r2SCAN+rVV10 predicts that a surface Ti atom (bonded to 5 N, and to In of the adsorbate; 0.1 Å below the adsorbate-free surface's top heavy atom) beside the adsorbed product of the step InMe3 → InMe2* + Me* on clean TiN(100) surface (adsorbed at an areal density of 0.86/nm²) (remark: the product may have lower forms) has a minimum Ti–N bond length of 2.05 Å, a maximum Ti–N bond length of 2.21 Å and a surface–adsorbate Ti–In bond length of 2.79 Å.